Computed values

Calculations on Sr2Ca2Zn3Si5 in P-6m2 with r2SCAN meta-GGA yield an average Bader volume of Sr of 19.6 Å^3, an average Bader volume of Ca of 14.2 Å^3, an average Bader volume of Zn of 20.1 Å^3 and an average Bader volume of Si of 27.7 Å^3.